formula; symmetry; case; functional; remark; result
cubic carborundum; F-43m; under uniaxial compression along [110], all other stress components relaxed; r2SCAN meta-GGA; -; [001] lateral strain at a longitudinal compressive strain of 12% 3.8 %
TiAl; P4/mmm; L10 structure, in compression along [110], other stresses relaxed; r2SCAN meta-GGA; -; "transverse strain perpendicular to the loading direction and to [001] at 0.8% compressive strain 0.1 %; transverse strain perpendicular to the loading direction and to [001] at 2% compressive strain 0.3 %; transverse strain perpendicular to the loading direction and to [001] at 4% compressive strain 0.5 %; transverse strain perpendicular to the loading direction and to [001] at 6% compressive strain 0.8 %; transverse strain perpendicular to the loading direction and to [001] at 8% compressive strain 0.9 %; transverse strain perpendicular to the loading direction and to [001] at 10% compressive strain 1.1 %"
hexagonal tungsten monocarbide; P-6m2; isostructural with WC, tensile axis [2-1-10], superposed isotropic tensile stress held at 2 GPa, remaining stresses relaxed, stress and strain with respect to the hydrostatically expanded crystal; r2SCAN meta-GGA; -; "ε_trans (⊥ load, ⊥ [0001]) at ε_axial = +1% -0.3 %; ε_trans (⊥ load, ⊥ [0001]) at ε_axial = +2.5% -0.8 %; ε_trans (⊥ load, ⊥ [0001]) at ε_axial = +5% -1.5 %; ε_trans (⊥ load, ⊥ [0001]) at ε_axial = +7.5% -2.2 %; ε_trans (⊥ load, ⊥ [0001]) at ε_axial = +10% -2.8 %; ε_trans (⊥ load, ⊥ [0001]) at ε_axial = +12.5% -3.6 %"
orthorhombic iridium monosilicide; Pnma; MnP-type, b < a < c, uniaxial tension along [010], all other stress components relaxed; r2SCAN meta-GGA; past the first instability in r2SCAN; "transverse strain along [100] at 17.5% tensile strain -3.1 %; transverse strain along [100] at 20% tensile strain -3.3 %; transverse strain along [100] at 22.5% tensile strain -3.5 %; transverse strain along [100] at 25% tensile strain -3.7 %; transverse strain along [100] at 26.1% tensile strain -3.6 %; transverse strain along [100] at 27.5% tensile strain -3.5 %"